DFT results

Q: What does r²SCAN+rVV10 give for the reaction Si2H6(g) → SiH3* + SiH3* (dissociative adsorption) at two top atoms that surface each other across a trough (bare Si and bare Si) on otherwise hydrogen-covered silicon (110) surface (1.25 nm² cell)?
A: The smaller of the two new Si–Si bond distances in the product structure is 2.34 Å and the Si–Si interatomic distance in the product geometry, longer of the two new bonds is 2.35 Å.